Computed values

[DFT (r2SCAN)] Hf4NbMoC5N (space group P1): mean density of states in a window of roughly ±0.4 eV centred on EF = 0.373 states/eV per atom, energy of mixing ΔE_mix (reference states: Hf4NbMoN6 and Hf4NbMoC6, both in space group Amm2) = -3.676 meV atom⁻¹
[DFT (r2SCAN)] TiCr3C2N2 (space group C2/m): mean density of states in a window of roughly ±0.4 eV centred on EF = 0.472 states/eV per atom
[rev-vdW-DF2] rhombohedral Ba2GaPt (space group R3m), neutral Pt monovacancy, 28 atoms/cell: mean density of states in a window of roughly ±0.4 eV centred on EF = 0.890 states/eV per atom
[DFT (r2SCAN)] TiAl3-type Pd3In (space group I4/mmm), Y substituting for In, 20% Y: mean density of states in a window of roughly ±0.4 eV centred on EF = 0.414 states/eV per atom
[MS1] orthorhombic Hf2N4NbZr (space group Pmm2), neutral Hf monovacancy (site 1 of 2), 32 atoms/cell: mean density of states in a window of roughly ±0.4 eV centred on EF = 0.283 states/eV per atom
[r²SCAN+rVV10] NbMo3S2Se6 (space group Cm), neutral S-on-Se antisite (site 2 of 6), 24-atom cell: mean density of states in a window of roughly ±0.4 eV centred on EF = 0.292 states/eV per atom
[DFT (r2SCAN)] Ta3W3Mo (space group R3m), neutral Mo vacancy, 28-atom cell: mean density of states in a window of roughly ±0.4 eV centred on EF = 0.714 states/eV per atom
[DFT-PBEsol] tetragonal Ni5PdScTi (space group P4/mmm): mean density of states in a window of roughly ±0.4 eV centred on EF = 0.792 states/eV per atom, energy of mixing ΔE_mix (reference states: ScTiPd6 and ScTiNi6, both in space group P4/mmm) = 39.27 meV atom⁻¹
[DFT-PBEsol] rhombohedral In3Mg2S8V (space group R-3m), neutral Cu interstitial, 28 atoms/cell: mean density of states in a window of roughly ±0.4 eV centred on EF = 0.227 states/eV per atom, spin polarization near the Fermi level = 95.09 %, M_tot per cell = 5 Bohr magnetons, largest local magnetic moment (spin contribution) = 2.027 Bohr magnetons
[OFR2] WPt2 (space group Immm), Si substituting for W, 1 in 9: mean density of states in a window of roughly ±0.4 eV centred on EF = 0.507 states/eV per atom
[DFT (r2SCAN)] monoclinic Pd4YZn8 (space group C2/m): mean density of states in a window of roughly ±0.4 eV centred on EF = 0.420 states/eV per atom
[hybrid DFT (HSE06)] tetragonal Ba2Ga7In (space group P-4m2), neutral Ba antisite on the Ga site (site 2 of 5), 30 atoms/cell: mean density of states in a window of roughly ±0.4 eV centred on EF = 0.241 states/eV per atom
[DFT (r2SCAN)] LaYSbO2 (space group I4mm), neutral La-on-Y antisite, 25-atom cell: mean density of states in a window of roughly ±0.4 eV centred on EF = 0.159 states/eV per atom
[DFT (r2SCAN)] rhombohedral BaP2Zr (space group R-3m), neutral Li interstitial, 28 atoms/cell (remark: doubtful: the average over energy may be far from the value at the Fermi level itself, and can even change the other way): mean density of states in a window of roughly ±0.4 eV centred on EF = 0.165 states/eV per atom
[hybrid DFT (HSE06)] Zr3Ti4NiSi8 (space group Pm), neutral Ni interstitial, 32-atom cell (remark: doubtful: the average over energy may be far from the value at the Fermi level itself, and can even change the other way): mean density of states in a window of roughly ±0.4 eV centred on EF = 0.319 states/eV per atom
[rVV10] WTiMo2S8 (space group Pmm2), Re substituting for Mo (site 2 of 2), 1 in 4: mean density of states in a window of roughly ±0.4 eV centred on EF = 0.262 states/eV per atom
[r²SCAN+rVV10+SOC] tetragonal AlGa4Pd (space group I4/mcm) (remark: doubtful): mean density of states in a window of roughly ±0.4 eV centred on EF = 0.234 states/eV per atom
[MGGAC] orthorhombic Fe6Mn3PdPt2 (space group Pmm2), Al substitutional on Pt (next to 6 Fe, 6 Mn, 1 Pd and 1 Pt), 1 out of 4: mean density of states in a window of roughly ±0.4 eV centred on EF = 0.658 states/eV per atom, spin polarization near the Fermi level = -55.97 %, M_tot per cell = 58.83 Bohr magnetons, largest local magnetic moment (spin contribution) = 3.847 Bohr magnetons
[DFT (r2SCAN)] monoclinic Ca2O6TiV (space group C2/m): mean density of states in a window of roughly ±0.4 eV centred on EF = 0.176 states/eV per atom, spin polarization near the Fermi level = 96.06 %, largest local magnetic moment (spin contribution) = 0.803 Bohr magnetons
[DFT-PBEsol] cubic GaMnRh2 (space group Fm-3m), Co substitutional on Mn, 1 out of 8: mean density of states in a window of roughly ±0.4 eV centred on EF = 0.658 states/eV per atom, spin polarization near the Fermi level = 48.62 %, M_tot per cell = 31.92 Bohr magnetons, largest local magnetic moment (spin contribution) = 3.467 Bohr magnetons
[DFT (LDA)] monoclinic Au8BiCu4 (space group C2/m): mean density of states in a window of roughly ±0.4 eV centred on EF = 0.359 states/eV per atom
[DFT (r2SCAN)] monoclinic Ru3Sc2Si3Ti (space group Cm), Ni substitutional on Si (next to 3 Ru, 4 Sc and 2 Ti), 1 out of 9 (remark: doubtful: the average over energy may be far from the value at the Fermi level itself, and can even change the other way): mean density of states in a window of roughly ±0.4 eV centred on EF = 0.322 states/eV per atom
[hybrid DFT (HSE06)] rhombohedral CLa3Pb (space group R-3m), In substitutional on Pb, 1 out of 7: mean density of states in a window of roughly ±0.4 eV centred on EF = 0.393 states/eV per atom
[optB88-vdW] monoclinic BiMg4Pd (space group C2/c), neutral Mg monovacancy (4-fold site), 24 atoms/cell: mean density of states in a window of roughly ±0.4 eV centred on EF = 0.335 states/eV per atom
[HSE12] rhombohedral Mo2Ta3 (space group R-3m), Ti substitutional on Ta (next to 7 Mo and 7 Ta), 1 out of 21: mean density of states in a window of roughly ±0.4 eV centred on EF = 0.609 states/eV per atom
[DFT (r2SCAN)] orthorhombic LiO3Ru (space group Pnma): mean density of states in a window of roughly ±0.4 eV centred on EF = 0.641 states/eV per atom
[DFT-PBEsol] rhombohedral BaBiO3 (space group R-3): mean density of states in a window of roughly ±0.4 eV centred on EF = 0.072 states/eV per atom
[DFT (r2SCAN)] hexagonal Sb4Zr5 (space group P63/mcm): mean density of states in a window of roughly ±0.4 eV centred on EF = 0.558 states/eV per atom
[DFT (r2SCAN)] 6R-Se2Ta, Te substitutional on Se (site 1 of 4), 1 out of 16 (remark: doubtful: the cells may differ in a second way, such as a distortion that only some of them made, so their differences needn't come from the stated change): mean density of states in a window of roughly ±0.4 eV centred on EF = 0.496 states/eV per atom
[optB86b-vdW] YHfGe (space group P4/nmm): mean density of states in a window of roughly ±0.4 eV centred on EF = 0.803 states/eV per atom
[r²SCAN+SOC] hexagonal Al3CuNb2 (space group P63/mmc), Pd substitutional on Cu, 8.33% Pd substitution: mean density of states in a window of roughly ±0.4 eV centred on EF = 0.321 states/eV per atom
[TM] tetragonal Pt2Rh (space group I41/amd): mean density of states in a window of roughly ±0.4 eV centred on EF = 1.608 states/eV per atom